[rev-vdW-DF2] NbTi3O8 (Pmm2), Bi at the Ti position (site 1 of 3), 1 in 6 (remark: doubtful: it includes the strain energy of another functional's geometry): substitution energy = 4.85 eV
[PBE+D3(BJ)] SnPt2Se6 (C2/m), Cl substituting for Se (next to 3 Pt), 1 in 18: substitution energy = 0.55 eV
[DFT (r2SCAN)] hexagonal close-packed Pt, Au at a substitutional site, 1 in 36: substitution energy = 0.30 eV
[MACE-MPA-0 (machine-learned potential)] TiGeSi (F222), Zn at the Ge position, 1 in 12: substitution energy = 0.52 eV